First-principles data

With PBEsol on r²SCAN+rVV10 geometries, we obtain for a free-standing (101) slab of tetragonal (P42/nmc) HfO2 with 5 cation layers (indices for (a, b, c) = (3.6, 3.6, 5.2) Å, 6 H2O(ads) per 45 Å² on each side) (remark: not checked against measurements; some molecules are loosely bound and turn easily; sensitive to the arrangement of H) an absolute value of the vacuum-level discontinuity across the film of 0.01 eV.
With PBEsol on r²SCAN+rVV10 geometries, we obtain for an M-phase (P21/c) Hf0.5Zr0.5O2 (-111) film with 5 layers of metal ions and vacuum on both sides (alternating Hf and Zr planes, 3 HCl adsorbed per 44 Å² cell on each surface) (remark: not checked against measurements; sensitive to the arrangement of H) an absolute value of the vacuum-level discontinuity across the film of 0.00 eV.
With r²SCAN+rVV10, we obtain for a vacuum-separated ZrO2 (111) slab containing 5 cation planes and constructed from the cubic structure (space group Fm-3m) (H2O coverage of 2 per 45 Å² on each side) (remark: not checked against measurements; the film left that phase as it relaxed, and what it became depends on the search; sensitive to the arrangement of H) an absolute value of the vacuum-level discontinuity across the film of 0.25 eV.